DFT results

compound; space group; case; theory; remark; result
amorphous InGaZnO4; -; O atom (neighbours Ga at 1.93 Å (which has 4 O), Zn at 1.95 Å (5 O), Ga at 1.97 Å (5 O)), defect-free, quenched sample 4, 1 eV broadening, energy scale calibrated to ZnO's measured peak; r2SCAN with a full core hole; "not checked against measurements; a learned potential made the glass"; "peak cross-section of the O K-edge absorption (1st of 4 peaks) 1.06 Mb; peak cross-section of the O K-edge absorption (2nd of 4 peaks) 0.68 Mb; peak cross-section of the O K-edge absorption (3rd of 4 peaks) 0.65 Mb; peak cross-section of the O K-edge absorption (4th of 4 peaks) 0.51 Mb"
Si; Fd-3m; in uniaxial strain normal to (110), lateral lattice held; HSE06 on r2SCAN geometries; "not checked against measurements; a rough estimate, from a coarse k-mesh"; ideal strength in uniaxial strain (estimated at r2SCAN's peak strain) 25.2 GPa
Cl substituting for Ru at the Σ9 (221)[1-10] symmetric tilt grain boundary in CsCl-type RuAl; -; 1.25 solute atoms per nm²; RPBE; not checked against measurements; segregation energy from the same sort of site in bulk RuAl (negative if bound) (most stable site) -1.57 eV
gaseous CrI3; -; -; PBE0-D3(BJ); -; "Cr-I distance (centre to ligand) 2.485 Å; intrinsic atomic orbital charge on the central Cr 0.93 e; Bader charge on the central Cr 1.18 e"
gaseous Rh(hfac)(CO)2; -; name: dicarbonyl(hexafluoroacetylacetonato)rhodium; ωB97M-V//ωB97X-D3(BJ); not checked against measurements; "vertical ionization energy 9.03 eV; adiabatic ionization energy 8.70 eV; vertical electron affinity 1.28 eV; adiabatic electron affinity 1.74 eV; anion vertical detachment energy 2.10 eV"
Cs–La pair (neutral atoms, isolated); -; lowest electronic state found, head-on collision, by centre-of-mass energy; scalar-relativistic Hartree-Fock; not checked against measurements; "distance of closest approach (at 1000 eV) 0.757 Å; distance of closest approach (at 3000 eV) 0.540 Å"
amorphous In-Ga-Zn oxide (In:Ga:Zn = 2:1:1); -; In atom (bonded to 6 O at 2.10 to 2.40 Å), defect-free, quenched sample 4; LAK on r2SCAN geometries; "such values missed their lab check, which had only other elements; a learned potential made the glass"; quadrupole coupling C_Q of ¹¹⁵In -83 MHz
Ru(0001) (clean surface); -; "reaction tBuCOOH → C5H9O2* + H* (by C-H scission; tBuCOOH = pivalic acid), 1.01 nm² cell"; RPBE//r2SCAN+rVV10; not checked against measurements; reaction energy (from the separated reactants to the adsorbed products) 0.98 eV
the aqueous oxidation of the Si-Si bond of SiF-Si across the dimer of a nine-atom cage cut from Si(100) and capped with H (a cluster model of silicon) by HO2⁻; -; 3 further explicit waters, etchant at 1 mol/L, multistep oxidation; ωB97M-V/SMD//B3LYP-D4; this method missed its lab check; "electronic energy of the reactant complex relative to the separated reactants -30.8 kJ/mol; electronic energy of the first transition state relative to the separated reactants (Si-O forms and H transfer) -19.2 kJ/mol; electronic energy of the first intermediate relative to the separated reactants (adduct) -85.8 kJ/mol; electronic energy of the second transition state relative to the separated reactants (Si-Si breaks) -70.6 kJ/mol; electronic energy of the second intermediate relative to the separated reactants (with the bond broken and a new group on the center) -88.3 kJ/mol; electronic energy of the third transition state relative to the separated reactants (Si-O forms, O-O breaks and 2 H transfers) -36.4 kJ/mol"
thermal atomic layer deposition of Rh on Rh(111) from RhF6 and HCHO, with RhF6 dosed first; -; doses: 10 Pa for 2 s then 100 Pa for 10 s, with 5 s purges; a mean-field microkinetic model on rev-vdW-DF2 (worse than guessing on published processes); "this model missed its lab check; saturation is unsure, as dense layers rebuild the surface; no growth of Rh, with solid RhF3 favoured; that may be false, as this functional puts deposition too far uphill; the outcome rests on a by-product's vapour pressure, which is very unsure"; net Rh growth per cycle (100 °C) 0.00 atoms/nm²
F adatom on AlN(0001) with 0.75 ML OH and 0.25 ML H2O (per top-layer Al atom); -; coverage 1.00 per nm²; r2SCAN+rVV10; "the slab has an unscreened polarization field; the surface is metastable, as it has a lower form; a bond of the surface opens"; "shortest bond from adsorbate F to surface Al 1.72 Å; shortest hydrogen bond (O-H···F, from the surface's H to the acceptor) 1.90 Å"
Ta2Si; I4/mcm; Ta-Si divacancy; RPBE; the same calculation in r2SCAN missed its lab check on diffusion in compounds; "migration barrier (in the basal plane) 1.34 eV; activation energy of diffusion, formation plus migration (in the basal plane, stoichiometric crystal at 300 °C) 6.12 eV; migration barrier (along c) 0.63 eV; activation energy of diffusion, formation plus migration (along c, stoichiometric crystal at 300 °C) 5.41 eV"
bare Mo(110) slab; -; "C atom (in C10H9ClHf; bonded to 2 C and Hf, and to 2 Mo of the surface) of reacted HfCp2Cl2 (split into C10H9ClHf (on Mo), H (on Mo) and Cl (on Mo)), coverage 0.89 per nm²"; r2SCAN on r2SCAN+rVV10 geometries; other products may be lower; "Bader charge of C (ground state) -0.45 e; Bader charge of C (with the core hole, counting its charge) -1.24 e; adsorbate's gain of Bader electrons with the core hole (which overstates the charge transfer) 0.86"
amorphous gallium zinc oxide with an atomic Ga:Zn ratio of 5:1; -; Ga atom (bonded to 5 O at 1.81 to 2.10 Å), defect-free, quenched sample 2; HSE06 on r2SCAN geometries; "such values missed their lab check; a learned potential made the glass"; quadrupole coupling C_Q of ⁷¹Ga -19.6 MHz
α-quartz SiO2; P3221; interstitial Ir, net spin 0 μB at charge -1 and 1 μB at charge -2, in a metastable form at charge -2; HISS; this method missed its lab check; "transition level above valence band (-1/-2) 8.58 eV; transition level below conduction band (-1/-2) 0.39 eV"
Pt in place of one Mo atom 4.6 Å below the Mo/Si-terminated tetragonal MoSi2(110) surface; -; -; rev-vdW-DF2; this method missed its lab check on pure metals; substitution energy (Pt taken from solid Pt, Mo returned to solid Mo) 1.80 eV